Rh31Sn (Pm-3m, cubic) / r²SCAN / density: 12.35 g/cm³ / energy above competing phases: 14 meV/atom / cohesive energy: 5.37 eV/atom / states at Fermi level: 1.28 per eV per atom